compound, symmetry, case, theory, remark, result
3C-carborundum, -, "manganese substitutional on carbon, charge +2, 3 unpaired electrons, Mn relaxed off the site, like an interstitial beside a vacancy, no free-carrier scattering, 1e20 defects/cm³", PBEsol (partly with r2SCAN force constants) + T-matrix and Boltzmann transport, "the same calculation in r2SCAN missed its lab check on dopants that give free carriers; the defect's scattering is probably a little low; leaves out scattering by the defect's spin or reorientation; from a small supercell, whose images affect the defect strongly", average rate of phonon scattering by defects at 2 THz 1.4 ns⁻¹; average rate of phonon scattering by defects at 3 THz 27 ns⁻¹; average rate of phonon scattering by defects at 4 THz 170 ns⁻¹; average rate of phonon scattering by defects at 6 THz 180 ns⁻¹; average rate of phonon scattering by defects at 8 THz 210 ns⁻¹; average rate of phonon scattering by defects at 12 THz 190 ns⁻¹
IGZO, #160, "vanadium substitutional on indium, ordered model, charge +2, no free-carrier scattering, 1e20 defects/cm³", PBEsol (partly with r2SCAN force constants) + T-matrix and Boltzmann transport, "the same calculation in r2SCAN missed its lab check on dopants that give free carriers; the defect's scattering is probably a little low; the change in the bonds probably reaches beyond the atoms calculated; the real, disordered material conducts heat much less well", average rate of phonon scattering by defects at 0.5 THz 0.082 ns⁻¹; average rate of phonon scattering by defects at 1 THz 1.1 ns⁻¹; average rate of phonon scattering by defects at 1.5 THz 6.2 ns⁻¹; average rate of phonon scattering by defects at 2 THz 23 ns⁻¹; average rate of phonon scattering by defects at 3 THz 100 ns⁻¹; average rate of phonon scattering by defects at 4 THz 93 ns⁻¹